DFT results

Within r²SCAN on HSE06 geometries, the cobalt interstitial adjacent to zinc at a substitutional site in diamond cubic elemental silicon in #227 (charge 0, spin 1/2, about Cs symmetry, nucleus: Si with 4 Si at 2.36 to 2.39 Å and 1 Co at 2.81 Å, 2.81 Å from the atom with the most spin, mean of 2 alike) (remark: the ground state is unsure; may be spin-contaminated) is found to have a net spin on the atom (in its Voronoi cell) of -0.008 electrons.
Within r²SCAN on HSE06 geometries, the hydrogen interstitial adjacent to a chlorine dopant on an oxygen site in monoclinic zirconium oxide (charge -1, spin 1/2, on the O site with 3 Zr at a mean 2.09 Å, about C1 symmetry, nucleus: Zr with 7 O at 2.05 to 2.34 Å and 1 Cl at 3.28 Å, 4.02 Å from the atom with the most spin) is found to have a net spin on the atom (in its Voronoi cell) of 0.034 electrons.
A palladium dopant on a titanium site in rutile titania in #136 (charge +2, spin 1, about Cs symmetry, nucleus: Ti with 6 O at 1.81 to 2.14 Å, 2.14 Å from the atom with the most spin) was studied in r²SCAN on HSE06 geometries (remark: a lower, rearranged state exists), where its net spin on the atom (in its Voronoi cell) equals -0.034 electrons.
A chlorine dopant on an oxygen site adjacent to a beryllium dopant on a gallium site in beta-gallia (charge +1, spin 1/2, on the Ga site with 4 O at a mean 1.84 Å and the O site with 3 Ga at a mean 1.91 Å, about C1 symmetry, nucleus: Ga with 6 O at 1.91 to 2.10 Å, 2.1 Å from the atom with the most spin) was studied in DD-PBE0 on HSE06 geometries, where its net spin on the atom (in its Voronoi cell) equals -0.005 electrons.
Al on Hf's site next to C on O's site in HfZrO4 in Pc (polar orthorhombic phase, Hf and Zr in alternate (001) planes, charge 0, spin 1/2, on the O site with 2 Hf and 1 Zr at a mean 2.11 Å, about C1 symmetry, nucleus: Hf with 7 O at 2.09 to 2.28 Å, 3.11 Å from the atom with the most spin) was studied in PBEsol on HSE06 geometries, where its net spin on the atom (in its Voronoi cell) equals 0.009 electrons.
Within r²SCAN on HSE06 geometries, a silicon dopant on a gallium site adjacent to an oxygen dopant on a phosphorus site in cubic gallium(III) phosphide (charge -1, spin 1/2, about C1 symmetry, nucleus: P with 4 Ga at 2.35 to 2.57 Å, 2.57 Å from the atom with the most spin) (remark: this charge is never the stable one) is found to have a net spin on the atom (in its Voronoi cell) of 0.043 electrons.
Within r²SCAN on HSE06 geometries, a gallium dopant on a phosphorus site in cubic indium(III) phosphide in #216 (charge 0, spin 1, about C3v symmetry, nucleus: P with 4 In at 2.53 to 2.56 Å, 4.34 Å from the atom with the most spin, mean of 3 alike) (remark: the ground state is unsure) is found to have a net spin on the atom (in its Voronoi cell) of 0.027 electrons.
Within PBEsol on HSE06 geometries, a vanadium dopant on a hafnium site in monoclinic hafnium dioxide in #14 (charge -2, spin 3/2, about C1 symmetry, nucleus: Hf with 7 O at 2.01 to 2.27 Å, 3.11 Å from the atom with the most spin) is found to have a net spin on the atom (in its Voronoi cell) of 0.016 electrons.